Formula	Symmetry	Method	Longitudinal speed of sound in a polycrystal [km/s]	Transverse speed of sound in a polycrystal [km/s]	Elastic Debye temperature [K]
TiRuRhTl	F-43m	PET-OMat-S (machine-learned potential)	4.799	2.430	320.4